W2P3 [C2/m, monoclinic], Se_P (site 1 of 3), 1 in 18 / HISS / density of states within about 0.4 eV of the Fermi level: 0.218 states/eV per atom
TiMo3, thin (010)-oriented layer, about 9 Å thick ({110} on the underlying cubic axes), with Al for the outermost Ti / PBEsol / density of states within about 0.2 eV of the Fermi level: 0.743 states/eV per atom
SrCaAuAl [Amm2], (010) surface, 8.7 Å film / GAM / work function: 2.81 eV
MoZr2N3 [P21/m, monoclinic] / r2SCAN / density of states within about 0.4 eV of the Fermi level: 0.335 states/eV per atom / shear modulus (Hill average): 99.70 GPa / Young's modulus (Hill average): 265.6 GPa / Poisson's ratio (Hill average): 0.332 / longitudinal speed of sound in a polycrystal: 7.151 km/s / transverse speed of sound in a polycrystal: 3.584 km/s
AgSbS [Pnma], P substituting for S, 1 in 8 / MACE-MPA-0 (machine-learned potential) / substitution energy: 0.68 eV
HfTaNb [I4mm, tetragonal], (100) face, 8.4 Å film / PET-MAD-S 1.6 (machine-learned potential) / surface energy: 2.33 J/m²
Mn7Fe [Fm-3m, cubic], Co_Mn (next to 12 Mn), 1 in 28 / PBEsol+DMFT / largest lasting moment of a d shell in the paramagnet: 0.585 μB / largest instantaneous moment of a d shell: 2.104 μB
Mo2Cr [P-3m1, trigonal], (0001) face, 7.9 Å film / LDA / calculated band gap: 0.00 eV
Zr3Co4Ge2Si2 [Immm, orthorhombic], neutral Co_Ge, 33-atom cell / LDA / density of states within about 0.4 eV of the Fermi level: 0.808 states/eV per atom
RuIr [Pmma], (001) surface, 9.4 Å film / HSE06 / density of states within about 0.2 eV of the Fermi level: 1.129 states/eV per atom
Li2AcBS4 [I-42m], (100) surface, 12.6 Å film / MS0 / calculated smallest direct gap: 2.547 eV
MgCdZnTe3, thin (010)-oriented layer, about 9 Å thick (on the ordered crystal's own axes) / r2SCAN / electron affinity: 3.25 eV
Mg2GaGe [P21/m, monoclinic], neutral V_Ge, 32-atom cell, from the pure elements / PET-OMat-S (machine-learned potential) / defect formation energy: 0.78 eV
Lu4S5O3 [Cm] / SCAN+rVV10 (remark: doubtful: it includes the strain energy of another functional's geometry) / energy of formation: -2.38 eV per atom
Rh3Ga [Pm-3m, cubic], (311) face, 11.4 Å film / AM05 / density of states within about 0.2 eV of the Fermi level: 1.333 states/eV per atom
CaIn2Te4 [Cccm, orthorhombic], Bi_Te (site 2 of 2), 1 in 16 / r2SCAN / substitution energy: 1.67 eV
Au6Ag2Ge [Cmmm, orthorhombic], (010) face, 14.1 Å film / PBEsol / work function: 5.07 eV
Ti4C3Sb [P63/mmc, hexagonal] / revTPSS / density of states within about 0.4 eV of the Fermi level: 0.414 states/eV per atom
RhNi5Cu6 [P2/m], (001) surface, 6.1 Å film / r2SCAN (remark: doubtful) / surface energy: 1.85 J/m²
Si-I, (311) face, 9.8 Å film, hydrogen-capped / HSE06 / ionization potential: 5.38 eV
HfTaSSe3 [P3m1, trigonal], neutral V_S, 24-atom cell / r2SCAN / density of states within about 0.4 eV of the Fermi level: 0.276 states/eV per atom
Ta2NbGa2 [P4/mbm, tetragonal], (100) face, 13.7 Å film / r²SCAN+SOC / density of states within about 0.2 eV of the Fermi level: 0.554 states/eV per atom
Cd2Hg3S3Se2 [Imm2], (010) surface, 8.5 Å film / HSE06 / electron affinity: 4.42 eV
C15 NbCo2 [Fd-3m], Mg substituting for Nb, 1 in 8 / AM05 (remark: doubtful: it includes the strain energy of another functional's geometry) / substitution energy: 1.62 eV